Crystal & Space group & System & Theory & Remark & Calculated E_g [eV] & observed \\
\hline
CuLa2PS5 & Ima2 & - & HISS & - & 3.12 & - \\
Al5P2As2Bi & R3m & -1.5% biaxial strain in the (0001) plane & HSEsol & - & 0.00 & - \\
CdCu2SiS2TeSe & P1 & - & LDA & - & 0.40 & - \\
SnMg2Cs2Te4 & C2/m & - & DD-RSH-CAM & - & 2.08 & - \\
Cd3CaO4 & Cmmm & - & HSE06 & - & 1.59 & - \\
In3Al2N5 & Imm2 & - & evGW@r2SCAN & - & 1.85 & Al0.40In0.60N (alloy, P63mc): optical gap 2.3 eV (film, 298 K, apparent gap, high residual carrier concentration, optical transmittance) \\
MoWO4 & Cmmm & -2.25% uniaxial strain along [001] & PBEsol+DMFT & - & 0.00 & - \\
dititanium nitride & P-3m1 & +3.6% shear strain between [11-20] and [1-100] & MS-B86bl & - & 0.00 & - \\
Sn7Se5Te2 & R-3m & +6.75% shear strain between [11-20] and [0001] & r2SCAN & - & 0.00 & - \\
BaNi2Pb2O7 & I4/mmm & on the lattice of BaNi2Sn2O7 & PBEsol & - & 0.00 & - \\
cubic BaSnO3 & Pm-3m & - & rev-vdW-DF2 & - & 0.67 & band gap 3.1 eV (perovskite) \\
SnCu2Ag & I-4m2 & - & PBEsol & - & 0.00 & - \\
Al5N2As3 & I-4m2 & - & r2SCAN & - & 1.61 & - \\
Al2S2IBr & Cm & +3.6% shear strain between [010] and [100] & PBEsol & - & 1.76 & - \\
Ba4Cl3FAt4 & I-42m & - & r2SCAN+D3(BJ) & - & 3.81 & - \\
Nb3CN2 & P-62m & - & HSE06 & - & 0.00 & - \\
Cd2Pb2SSe3 & Pm & - & HSE06 & - & 1.04 & - \\
IrRu4MoNb2 & P4/mmm & - & LDA & - & 0.00 & - \\
La2RbCsO4 & P-6m2 & - & HSE06 & - & 4.38 & - \\
VKCl6 & F-43m & - & WC & - & 0.74 & - \\
TeSe & C2 & - & HSE06 & doubtful: the result may owe much to the strain of another method's geometry & 0.55 & Se0.5Te0.5 (alloy, P3121): optical gap 0.75 eV (approximate, nominal composition, optical absorption) \\
Au3RbS2 & P-3m1 & on the lattice of CsAu3S2 & HSE06 & - & 3.14 & - \\
SnCdSe2 & P4/mmm & on the lattice of CdHgSe2 & r2SCAN & - & 0.00 & - \\
HfZrMo2N4 & P2/m & - & HSE06 & - & 0.00 & - \\